{"formula": "Mg6ZnO7", "sg": "C2/m", "case": "(100) plane strained biaxially by +0.5%", "xc": "SevenNet-l3i5 (machine-learned potential)", "energy relative to the unstrained structure [meV per atom]": 0.478, "average of the two in-plane principal stresses (tension taken as positive) [GPa]": 1.574}